formula & system & functional & remark & result \\
\hline
aqueous reaction of water with the ZrO2 model cluster ZrF3-OZr(OH)3 that breaks the Zr–O bond & hydrolysis in pure water, 3 additional explicit water molecules & LC-ωPBE-D3(BJ)/SMD//B3LYP-D4 & this method missed its lab check; includes the metal's uptake of water; the metal may hold too few waters; forms with a further bridge, which can be much lower, were left out & ΔGRC relative to isolated reactants (T = 25 °C) -107.0 kJ mol⁻¹; G(TS) − ΣG(isolated reactants) for Zr–O bond cleavage at 25 °C -55.2 kJ mol⁻¹ \\
Ge–Si bond oxidation by aqueous H2O2/NH3 in the GeH(SiH3)(OH)-SiH3 cluster model of SiGe & extra explicit H2O: 3, etchant: 1 M and preassociated, oxidation: multistep & LC-ωPBE-D3(BJ)/SMD//B3LYP-D4 & this method missed its lab check & ΔGRC relative to isolated reactants (T = 25 °C) 23.7 kJ mol⁻¹; Gibbs free energy difference ΔG at 25 °C of transition state 1 (Si-O formation accompanied by H transfer) with respect to the sum of the isolated reactants 55.7 kJ mol⁻¹; G(intermediate) − G(separated reactants) with the bond still intact at 25 °C 45.5 kJ mol⁻¹; Gibbs energy of the second transition state relative to the separated reactants (Ge-O forms, Ge-Si breaks, O-O breaks and 2 H transfers, 25 °C) 97.6 kJ/mol; product-complex free energy at 25 °C, referenced to the free reactants -414.5 kJ mol⁻¹ \\
acetic-acid cleavage of the Si–N bond in SiF3–N(SiH3)2 (Si3N4 cluster model) in aqueous solution & 1 M etchant, 3 more waters treated explicitly, associative channel & ωB97M-V/SMD//B3LYP-D4 & this method missed its lab check & ΔGRC relative to isolated reactants (T = 25 °C) 28.2 kJ mol⁻¹; ΔG(INT1, adduct) at 25 °C relative to separated reactants 11.9 kJ mol⁻¹; free energy of intermediate 2 (an adduct) with respect to the isolated reactants at 25 °C 11.1 kJ mol⁻¹; Gibbs free energy of TS3 (2 H transfers) relative to the separated reactants at 25 °C 47.1 kJ mol⁻¹; Gibbs free energy of the third intermediate (adduct) relative to the separated reactants at 25 °C 11.2 kJ mol⁻¹; Gibbs energy of the fourth transition state relative to the separated reactants (Si-O forms and 3 H transfers, 25 °C) 36.0 kJ/mol \\
acid hydrolysis of the Si-O bond of Si(CH2NH2)(OH)2-OSiH3 by H3O⁺ in water (cluster model of a low-k film or silane monolayer) & 1 M etchant, 3 more waters treated explicitly, associative channel & ωB97M-V/C-PCM//B3LYP-D4 & this method missed its lab check & ΔGRC relative to isolated reactants (T = 25 °C) -50.5 kJ mol⁻¹; G(adduct intermediate) − G(separated reactants) at 25 °C 27.3 kJ mol⁻¹; product-complex free energy at 25 °C, referenced to the free reactants -33.1 kJ mol⁻¹ \\
Si-O cleavage in Si(CF3)(OH)2-OSiH3, a model cluster for a low-k film or a monolayer of silane, by HF(aq) accompanied by H3O⁺ & associative mechanism, 3 additional explicit waters, preformed etchant complex at 1 mol/L & r2SCAN-D4/SMD//B3LYP-D4 & this method missed its lab check & ΔGRC relative to isolated reactants (T = 25 °C) 21.1 kJ mol⁻¹; Gibbs free energy difference ΔG at 25 °C of transition state 1 (Si-F formation accompanied by H transfer) with respect to the sum of the isolated reactants 37.6 kJ mol⁻¹; ΔG(INT1, adduct) at 25 °C relative to separated reactants 18.8 kJ mol⁻¹; free energy of intermediate 2 (an adduct) with respect to the isolated reactants at 25 °C 29.6 kJ mol⁻¹; ΔG‡ for Si-O bond cleavage via TS3 measured from the separated reactants at 25 °C 34.3 kJ mol⁻¹; product-complex free energy at 25 °C, referenced to the free reactants 16.6 kJ mol⁻¹ \\
hydrolysis of the Si-Si bond in SiH(SiH3)2-SiH3 (a cluster model of silicon) in aqueous solution & +4 explicit H2O, pure H2O, direct, no adduct & ωB97M-V/SMD//B3LYP-D4 & this method missed its lab check & ΔGRC relative to isolated reactants (T = 25 °C) 25.2 kJ mol⁻¹; TS ΔG relative to infinitely separated reactants, Si-O bond formation, Si-Si bond cleavage and H transfer, 25 °C 147.0 kJ mol⁻¹; product-complex free energy at 25 °C, referenced to the free reactants -30.8 kJ mol⁻¹ \\
HF2⁻ attack on a Ge(SiH3)3-OH cluster representing SiGe with Ge–O bond rupture in aqueous medium & 1 M etchant, 3 more waters treated explicitly, associative channel & r2SCAN-D4/SMD//B3LYP-D4 & this method missed its lab check & ΔGRC relative to isolated reactants (T = 25 °C) 14.7 kJ mol⁻¹; ΔG‡(TS1) relative to separated reactants (Ge–F formation + 2 H transfers, 25 °C) 40.9 kJ mol⁻¹; G(adduct intermediate) − G(separated reactants) at 25 °C 21.8 kJ mol⁻¹; product-complex free energy at 25 °C, referenced to the free reactants -0.2 kJ mol⁻¹ \\
HF-mediated Ge-F bond rupture of Ge(OH)3-F with H3O⁺, in water & associative mechanism, 3 additional explicit waters, preformed etchant complex at 1 mol/L & r2SCAN-D4/SMD//B3LYP-D4 & this method missed its lab check & ΔGRC relative to isolated reactants (T = 25 °C) 17.1 kJ mol⁻¹; Gibbs free energy difference ΔG at 25 °C of transition state 1 (Ge-F formation accompanied by H transfer) with respect to the sum of the isolated reactants 32.0 kJ mol⁻¹; G(adduct intermediate) − G(separated reactants) at 25 °C 2.4 kJ mol⁻¹; ΔG‡ of the second TS (Ge–F scission with H transfer, 25 °C) measured from the separated reactants 28.3 kJ mol⁻¹; product-complex free energy at 25 °C, referenced to the free reactants 18.6 kJ mol⁻¹ \\